DFT results

compound	symmetry	system	method	remark	result
ordered Mg₀.₂₅Zn₀.₇₅S	Pm, #6	-	DFT-PBEsol	-	lowest ω_opt(Γ) (< 0 if imaginary) 65.71 cm⁻¹; mean electronic dielectric constant ε∞ 5.522; long-wavelength refractive index n∞ averaged over polarisation directions 2.350
Ga₂BN₂Sb	Cm, #8	-	DFT-PBEsol	-	lowest ω_opt(Γ) (< 0 if imaginary) 32.08 cm⁻¹
ordered BaTe₀.₇₅Se₀.₂₅	Pm3̄m, #221	-	DFT-PBEsol	-	lowest ω_opt(Γ) (< 0 if imaginary) 41.40 cm⁻¹; mean electronic dielectric constant ε∞ 6.086; long-wavelength refractive index n∞ averaged over polarisation directions 2.467; optical anisotropy Δn (ne − no) 0.000
La₂InFeO₆	R3̄, #148	-	SevenNet-l3i5 (machine-learned potential)	not the ground state	lowest ω_opt(Γ) (< 0 if imaginary) 51.55 cm⁻¹
ZnIn₂S₂Se₂	P1, #1	under an applied pressure of 8 GPa	hybrid DFT (HSE06)	-	lowest ω_opt(Γ) (< 0 if imaginary) 72.30 cm⁻¹
CdGaSn2	P4/mmm	-	optPBE-vdW	-	lowest ω_opt(Γ) (< 0 if imaginary) 32.73 cm⁻¹
Rh₂Sn₃Pb	Fmm2, #42	-	hybrid DFT (HSE06)	-	lowest ω_opt(Γ) (< 0 if imaginary) 85.72 cm⁻¹
IrSi₂	Pnnm, #58	-	optB88-vdW	-	lowest ω_opt(Γ) (< 0 if imaginary) 59.71 cm⁻¹
eta-Ti₃N₂	R3̄m, #166	-	DFT (r2SCAN)	-	lowest ω_opt(Γ) (< 0 if imaginary) 122.2 cm⁻¹
SrSiNb₂O₈	C2/m, #12	-	hybrid DFT (HSE06)	-	lowest ω_opt(Γ) (< 0 if imaginary) 68.10 cm⁻¹
ordered Hg₀.₂₅Zn₀.₇₅S₀.₂₅Te₀.₇₅	R3m, #160	-	SevenNet-l3i5 (machine-learned potential)	-	lowest ω_opt(Γ) (< 0 if imaginary) 21.34 cm⁻¹
SnGeSi	P-3m1	+3.6% shear strain between [11-20] and [1-100]	hybrid DFT (HSE06)	-	lowest ω_opt(Γ) (< 0 if imaginary) 44.28 cm⁻¹